Computed values

optB88-vdW//r2SCAN+rVV10 gives the reaction MoCl5 → MoCl4* + Cl* at a full inhibitor layer of butanethiol (bound by BuSH → C4H9S* + H*; 0.8 per nm²) on bare amorphous HfO2 (1.19 nm² cell) (remark: not checked against measurements; from a constrained structure, not a true saddle; its electronic state is in doubt; one patch of a glass that a learned potential made) a transition-state energy (relative to the separated reactants) of -1.89 eV and an activation barrier (from the adsorbed state) of 0.66 eV.
r2SCAN on r2SCAN+rVV10 geometries gives a surface O atom (bonded to Si, and to Si of the adsorbate; level with the adsorbate-free surface's top heavy atom) beside the adsorbed product of the step O-SiMe2(NMe2)* + H2O2 → O-SiMe2(OOH)* + HNMe2 (earlier: SiMe2(NMe2)2 binds at O-H and loses NMe2 as HNMe2) on OH-terminated α-cristobalite SiO2(101) bearing 4.9 single Si–OH groups per square nanometer (surface concentration Γ = 0.61 nm⁻²) (remark: the product may have lower forms) a Bader charge of O (ground state) of -1.63 e and a Bader charge of O (with the core hole, counting its charge) of -0.91 e.
r2SCAN ΔSCF on r2SCAN+rVV10 geometries predicts that a Si atom (bonded to 3 Cl and Si, and to O of the surface) of intact adsorbed Si2Cl6 on pristine am-InGaZnO4 surface (surface concentration Γ = 0.86 nm⁻²) (remark: not checked against measurements; one small patch, and a learned potential made the glass; at best metastable, as a reacted form is lower) has a core-level Si 2p3/2 binding-energy shift (relative to Si bonded to 3 Cl and Si in gaseous Si2Cl6) of -0.53 eV, an initial-state part of the Si 2p3/2 shift (relative to Si bonded to 3 Cl and Si in gaseous Si2Cl6) of 0.55 eV and a final-state (screening) part of the Si 2p3/2 shift (relative to Si bonded to 3 Cl and Si in gaseous Si2Cl6) of -1.08 eV.
r2SCAN+rVV10 gives Mo(NtBu)2(NMe2)2 adsorbed on β-Si3N4(0001) with 6.0 NH2 and 6.0 NH per nm² (coverage 0.67 per nm², intact) (remark: not checked against measurements) an adsorption energy (negative if bound) of -0.83 eV.
harmonic transition-state theory on rev-vdW-DF2 gives acac* + HCOOH* → Hacac* + HCOO* on Ru(10-11) (Hacac: acetylacetone (enol), acac: acetylacetonate) (remark: this method missed its lab check on barriers) a log10 of the forward rate constant in s⁻¹ (200 °C, per site at unit coverages) of 10.7, a log10 of the forward rate constant in s⁻¹ (300 °C, per site at unit coverages) of 11.4, a log10 of the forward rate constant in s⁻¹ (400 °C, per site at unit coverages) of 11.9 and a log10 of the backward rate constant in s⁻¹ (300 °C, per site at unit coverages) of 9.2.
DFT (r2SCAN) gives Sc substituting for Al at the coincidence interface of Al3Sc(111) with Ti-terminated TiN(111) (one antisite atom per 0.87 nm², matched at 1:4 surface cells, rotated by 0°, TiN strained by -3.4% and -3.4%) (remark: not checked against measurements; an idealized interface, with no sites tried inside the TiN) a segregation energy from a substitutional site in bulk Al3Sc (negative if bound) (most stable site) of -0.11 eV.
harmonic transition-state theory on rev-vdW-DF2 gives the reaction Mo(CH2CHCH2)Cp(CO)2* → Mo(cyclo[CCHCHCHCH])(CH2CHCH2)(CO)2* + H* on Mo(110) precovered with 1.7 (Cp) per nm² (in-plane cell area 1.75 nm²) (remark: this method missed its lab check on clean surfaces' barriers; an adsorbed state may be short-lived; may be too fast, as any rise to the separated fragments isn't counted) a log10 of the forward rate constant in s⁻¹ (200 °C) of 2.0, a log10 of the forward rate constant in s⁻¹ (300 °C) of 3.9 and a log10 of the forward rate constant in s⁻¹ (400 °C) of 5.2.
DFT (r2SCAN) predicts that a near-interface N dangling bond with three Ga back bonds for Si3N4 on polar-oriented GaN (Si3N4 on N-face GaN(000-1), 1.0 Å into GaN from interface 2, Fermi energy at the GaN valence band edge, with respect to H2 molecules) (remark: one site in one model; not checked against measurements) has a formation energy from the H-passivated site (charge 0) of 2.43 eV and a formation energy from the H-passivated site (charge -1) of 3.27 eV.
r2SCAN ΔSCF predicts that As on Si's site next to Ge on Si's site in diamond cubic Si (space group Fd-3m) (charge +1, atom: Ge with 3 Si at 2.39 to 2.40 Å and 1 As at 2.48 Å, part of the defect) (remark: such values missed their lab check; one k-point can split like atoms by about 0.3 eV) has a core-level Ge 2p binding-energy shift (relative to Ge on Si's site at charge 0) of 0.72 eV, an initial-state part of the Ge 2p shift (relative to Ge on Si's site at charge 0) of 0.71 eV and a final-state (screening) part of the Ge 2p shift (relative to Ge on Si's site at charge 0) of 0.01 eV.
harmonic transition-state theory on optB88-vdW//rev-vdW-DF2 predicts that C2H5_ads → CH3CH_ads + H_ads on silicon-terminated CoSi2(111) (remark: the same calculation in rev-vdW-DF2 missed its lab check on barriers) has a log10 of the forward rate constant in s⁻¹ (200 °C) of 5.5, a log10 of the forward rate constant in s⁻¹ (300 °C) of 6.7, a log10 of the forward rate constant in s⁻¹ (400 °C) of 7.6 and a log10 of the backward rate constant in s⁻¹ (300 °C, per site at unit coverages) of 9.7.